Simulation summary

Task: estimate the PBEsol result for Ba₄Ge₂Se₄Te₃S (space group Pm, no. 6).
Answer: alloy formation enthalpy from the P21/m parent compounds Ba₂GeSe₂Te₂ and Ba₂GeSe₂S₂ 7.726 meV atom⁻¹ and hole eff. mass (directional harmonic avg.) 0.389 m₀

Q: What does RPBE give for Ba₄Ge₂Se₄TeS₃ (space group Pm, no. 6) (remark: doubtful: it includes the strain energy of another functional's geometry)?
A: The alloy formation enthalpy from the P21/m parent compounds Ba₂GeSe₂Te₂ and Ba₂GeSe₂S₂ is 3.256 meV atom⁻¹.